Calculated properties

Lu4N2S3 [C2/m, monoclinic]
functional: r²SCAN
volume per atom: 19.7 Å3/atom

PF5 [P63/mmc]
functional: r2SCAN+D3
volume per atom: 12.9 Å3/atom